Simulation summary

* Li2ZnTe2 (space group Ibam): r²SCAN+rVV10 formation energy -0.83 eV per atom
* tetragonal Ga2GeTe (space group P-4m2, No. 115): r2SCAN formation energy -0.23 eV per atom
* orthorhombic Ru2VGa (space group Cmcm, No. 63): PBE formation energy -0.43 eV per atom
* LiNbO3-type LiReO3: r2SCAN formation energy -1.87 eV per atom
* tetragonal ScFeGa4Si (space group P4/mmm, No. 123): r2SCAN formation energy -0.27 eV per atom
* rhombohedral Cs2Te4O9 (space group R3m, No. 160): r2SCAN formation energy -1.18 eV per atom
* monoclinic BaSbSe2F (space group P2_1/m, No. 11): r²SCAN+rVV10 formation energy -1.92 eV per atom
* tetragonal Cu2ZnHfTe4 (space group P-42m, No. 111): PBE formation energy -0.44 eV per atom